methylated amorphous SiO2 with 2.8 Si-CH3/nm² and 1.4 OH/nm² (model of SiOCH), reaction O-H* + Ru(dmbd)(CO)3 → O-Ru(CO)3(dmbd·H)* (Ru(dmbd)(CO)3 = tricarbonyl(2,3-dimethylbutadiene)ruthenium) at a full inhibitor layer of acetic acid (bound by AcOH + OH* → C2H3O2* + H2O; 0.7 per nm²), 1.45 nm² periodic slab model / optB88-vdW//r2SCAN+rVV10 (remark: not checked against measurements; an unconfirmed saddle; one patch of a glass that a learned potential made; the slab may have a lower form) / E_TS relative to the separated reactants: 1.58 eV / surface reaction barrier starting from the adsorbed state: 2.42 eV / E_TS(inhibited) − E_TS(uninhibited), each at its best site: 1.28 eV